Q: What does rev-vdW-DF2 give for MoBr4 adsorbed on Si-terminated Mo3Si(110) precovered with 7.4 Cl per nm² (1.35 nm² cell) (remark: this method missed its lab check on clean surfaces; the layer rearranges into a higher form than its reference, and a lower one may exist)?
A: The Ead (negative = bound) is -0.91 eV.

Q: What does RPBE//rev-vdW-DF2 give for Ta(CH3)3Cl2 on Al-terminated Al3Ta(110) with 17.9 Ta atoms per nm² preadsorbed (1.4 nm² surface supercell) (remark: the same calculation in rev-vdW-DF2 missed its lab check on clean surfaces; it may split as it lands)?
A: The Ead (negative = bound) is -3.49 eV.

Q: What does optB88-vdW//rev-vdW-DF2 give for CH3OH adsorbed on Ru(0001) already carrying 5.9 C2H5 adsorbates per square nanometre (1.02 nm² surface supercell) (remark: the same calculation in rev-vdW-DF2 missed its lab check on clean surfaces)?
A: The Ead (negative = bound) is -0.39 eV.

Task: estimate the rev-vdW-DF2 result for MoO2Cl2 adsorbed on Mo(110) precovered with 14.3 Al per nm² (1.12 nm² cell) (remark: this method missed its lab check on clean surfaces; it may split as it lands).
Answer: Ead (negative = bound) -3.56 eV and coverage-induced change in adsorption energy from the clean surface (positive if weaker) 1.43 eV